Simulation summary

Task: estimate the r2SCAN+rVV10 result for a top Ni atom (originally bonded to 5 Cl) carrying 1 PEt3 on NiCl2(10-14) facet (1.44 nm² surface cell).
Answer: Bader atomic charge of Ni 0.99 e, net Bader charge of all ligands 0.29 e, outward relaxation of the Ni atom 0.33 Å, shortest bond distance from the Ni atom to the surface 2.37 Å and number of remaining Ni–surface bonds 5